Compound, System, Theory, Remark, "log₁₀(k_TST/s⁻¹) per bond (80 °C, [etchant] = 1 M)"
the aqueous cleavage of the Si-N bond of Si(OH)3-NHCH3 (a cluster model of SiCN) by OH⁻, "3 further explicit waters, etchant at 1 mol/L, associative path", ωB97M-V/C-PCM//B3LYP-D4, this method missed its lab check; the change with temperature is unreliable; ωB97M-V's Si-N barriers are far below those from measured etch rates, 4.9
aqueous cleavage of the Si-O bond of Si(C(CH3)3)(OH)2-OSiH3 (a cluster model of a low-k film or a silane's monolayer) by F⁻, "plus 3 explicit H2O, etchant conc. 1 M, proceeding associatively", ωB97M-V/C-PCM//B3LYP-D4, this method missed its lab check; the change with temperature is unreliable, -0.9